Simulation summary

Cu2BeSnTe4 in I-4 was studied in r²SCAN+rVV10, where its lattice thermal conductivity in its best direction at 300 K by the Boltzmann equation in r2SCAN equals 9.84 W/(m K).
Within r2SCAN, Cu₃Ga in Fm-3m is found to have a shear modulus of 33 GPa and a Young's modulus of 93 GPa.
Within r2SCAN, YBi in P-6m2 is found to have a net magnetic moment of 0.00 μB per atom.
Hf₃Ti₂NbN₆ in C2/m was studied in r2SCAN, where its formation energy equals -1.77 eV per atom.
Li2HfTa2Ir3Ga2As in Imm2 was studied in HSE06, where its calculated least direct gap equals 1.98 eV and its density equals 13.09 g/cm³.
Within r2SCAN, HfTi₃Ir₄GeSb₃ in P-4m2 is found to have a net magnetic moment of 0.00 μB per atom.
Within r²SCAN+U, Gd₃Ti₄SbO₁₄ in P2₁ (temperature: 300) (remark: without scattering by spins) is found to have a lattice thermal conductivity in its best direction at 300 K by the Boltzmann equation in r2SCAN+U of 3.35 W/(m K), a mean lattice thermal conductivity with one isotope of each element at 300 K by the Boltzmann equation in r2SCAN+U of 2.60 W/(m K), a lattice thermal conductivity along a at 300 K by the Boltzmann equation in r2SCAN+U of 3.35 W/(m K), a lattice thermal conductivity along b at 300 K by the Boltzmann equation in r2SCAN+U of 2.35 W/(m K) and a lattice thermal conductivity along c at 300 K by the Boltzmann equation in r2SCAN+U of 2.12 W/(m K).
Within PBEsol, with HSE06's band energies, Ba₂Sn₄Te₅S in P-3m1 (carriers: both) is found to have an electron mobility from full matrix elements, along the best axis of 320 cm²/(V s), an electron mobility in the basal plane, where the crystal is tetragonal, trigonal or hexagonal of 320 cm²/(V s), an electron mobility along c, where the crystal is tetragonal, trigonal or hexagonal of 6 cm²/(V s), a weighted electron mobility, the mobility times the density-of-states mass to the power 3/2 of 33 cm²/(V s), a momentum relaxation time of electrons of 25 fs and a size of the Seebeck coefficient with 10¹⁸ electrons per cm³, by that model of 320 μV/K.
MgMoF₆ in R-3 was studied in r²SCAN+U+rVV10, where its calculated band gap equals 1.97 eV.
Within r2SCAN, GaAlP₂ in Cm (carriers: holes, per-atom: 0.05) is found to have a superconducting temperature with 0.05 holes per atom in r2SCAN of 7.5 K, a superconducting temperature by anisotropic theory with 0.05 holes per atom in r2SCAN of 7.9 K, an electron-phonon coupling λ with 0.05 holes per atom in r2SCAN of 0.72 and a logarithmic mean energy of the phonons that couple with 0.05 holes per atom in r2SCAN of 19.0 meV.
Within r2SCAN, La₂Au₃In₅ in Cmc2₁ is found to have a net magnetic moment of 0.00 μB per atom.
Within r²SCAN+rVV10, the (10-15) surface of MoB2Te4 in P-6m2 (remark: may be polar) is found to have a surface energy of 0.75 J/m².
Within r²SCAN+rVV10, VSbO₅ in C2/c is found to have a formation energy of -2.02 eV per atom.
Within DD-r²SCANH with spin-orbit coupling, Tl₂Zn₃S₄ in Ibam is found to have an excess of the least direct gap over the band gap by DD-r2SCANH of 0.02 eV.
a Mg₂CdAs₂(001) slab in I4₁/acd was studied in r2SCAN, where its surface energy equals 0.69 J/m².
NaSc₅Ni₄Bi₄Te₂ in P3m1 (temperature: 300) was studied in Boltzmann equation in PET-MAD, on a structure that the potential relaxed and DFT didn't, where its mean lattice thermal conductivity at 300 K by the Boltzmann equation in a learned potential equals 3.18 W/(m K), its lattice thermal conductivity in its best direction at 300 K by the Boltzmann equation in a learned potential equals 4.23 W/(m K), its lattice thermal conductivity in its worst direction at 300 K by the Boltzmann equation in a learned potential equals 1.08 W/(m K), its ratio of the best direction's lattice thermal conductivity to the worst's at 300 K by the Boltzmann equation in a learned potential equals 3.92, its mean lattice thermal conductivity with one isotope of each element at 300 K by the Boltzmann equation in a learned potential equals 3.21 W/(m K) and its mean width of the phonons, as a share of their frequency, at 300 K by the Boltzmann equation in a learned potential equals 1.33 %.
Within r2SCAN, the (100) surface of SnSi2N2 in Cmc21 (remark: may be polar) is found to have a surface energy of 1.70 J/m².
CsHgAlTe3 in C2/c was studied in r2SCAN, where its density equals 5.28 g/cm³, its energy above competing phases equals 7 meV/atom and its cohesive energy equals 2.67 eV/atom.
Within Boltzmann equation in r²SCAN, orthorhombic gadolinium aluminate (temperature: 300) (remark: without scattering by spins) is found to have a mean lattice thermal conductivity in r2SCAN at 300 K of 10.1 W/(m K), a lattice thermal conductivity in its worst direction at 300 K by the Boltzmann equation in r2SCAN of 8.94 W/(m K) and a ratio of the best direction's lattice thermal conductivity to the worst's at 300 K by the Boltzmann equation in r2SCAN of 1.24.
Rb₂Tl₂HgMn₅Te₈ in P2₁2₁2 was studied in r²SCAN+rVV10, where its density equals 6.00 g/cm³, its energy above competing phases equals 16 meV/atom and its cohesive energy equals 3.12 eV/atom.
Li2Pd2H3 in P4/mmm was studied in PBEsol with the coupling to phonons, where its Sommerfeld coefficient γ equals 3.87 mJ/(mol K²).
Mo4O11F in Pc (gap: HSE06, wavelength: 248, period: 100, width: 30, height: 150) was studied in r²SCAN+U with the gap of HSE06, with independent particles, where its film's refractive index n at 248 nm equals 2.36 and its film's extinction coefficient k at 248 nm equals 1.69.
Within r2SCAN, a (10-14) slab of Pb₄Zr₃TiO₁₂ (PZT 75/25) in R3m is found to have a surface energy of 1.08 J/m².
Within PBEsol with the coupling to phonons, ScMoC₂ in P6₃/mmc is found to have a Sommerfeld coefficient γ of 19.85 mJ/(mol K²).
a SrLaC₄(10-1) slab in P2/c was studied in r2SCAN, where its surface energy equals 0.52 J/m².
Within r²SCAN+rVV10, chalcopyrite cadmium tin phosphide in I-42d (temperature: 300) is found to have a lattice thermal conductivity in its best direction at 300 K by the Boltzmann equation in r2SCAN of 16.87 W/(m K), a mean lattice thermal conductivity with one isotope of each element at 300 K by the Boltzmann equation in r2SCAN of 17.52 W/(m K), a share of the heat-carrying phonons' scattering that is by four-phonon collisions at 300 K by the Boltzmann equation in r2SCAN of 18.7 %, a free path beyond which half of the heat is carried at 300 K by the Boltzmann equation in r2SCAN of 312.5 nm, a lattice thermal conductivity along a at 300 K by the Boltzmann equation in r2SCAN of 16.69 W/(m K) and a lattice thermal conductivity along b at 300 K by the Boltzmann equation in r2SCAN of 16.69 W/(m K). Measurements on it find a thermal conductivity of 14 W/(m K) (chalcopyrite, 300 K).
RbZn₂Sb₂ in Pnma was studied in r2SCAN, where its volume equals 28.2 Å³ per atom.
Bi₂Co₃O₉ in I23 was studied in r2SCAN, where its density equals 7.58 g/cm³, its energy above competing phases equals 29 meV/atom and its cohesive energy equals 4.32 eV/atom.
Ba₃Hf₂O₇ in I4/mmm was studied in DD-r²SCANH with spin-orbit coupling, where its excess of the least direct gap over the band gap by DD-r2SCANH equals 0.05 eV.
Within optB86b-vdW, GeSe (germanium selenide) in Pbam is found to have a formation energy of -0.25 eV per atom. When GeSe (Pnma) is measured, the formation enthalpy is -0.261 eV/atom (298.15 K, fluorine combustion calorimetry).
Within HSE06, PbO₂ (lead dioxide) in Fm-3m is found to have a calculated band gap of 0.00 eV. When PbO2 (β, P42/mnm) is measured, the optical gap is 1.7 eV.
Within strained cells' stresses (r²SCAN), Os2HfSi in Fm-3m (temperature: 900, bands: hse06, carriers: holes, doping: 19) is found to have a longitudinal modulus, as AMSET was given it of 431 GPa.